First-principles data

| formula | symmetry | method | result |
|---|---|---|---|
| BaSrMg2Ag2 | Cmcm | DFT (PBEsol) | density of states within about 0.4 eV of the Fermi level 0.674 states/eV per atom; energy relative to the Fmm2 order -0.422 meV/atom |
| Y3Cr5O12 | Ia-3d | PBEsol+DMFT | theoretical band gap 1.01 eV |